Calculated properties

SrPt4Ag (F-43m, #216) / DFT (r2SCAN) / electronic DOS in a window of about ±0.2 eV centered on the Fermi energy 0.533 states/eV per atom / unscreened plasma energy averaged over polarisation directions 4.382 eV / ⟨ρλ⟩ (orientational average) 14.78 10⁻¹⁶ Ω m²
Zn3BiI3 (Pm, #6) / hybrid DFT (HSE06) / volume per atom 36.6 Å³/atom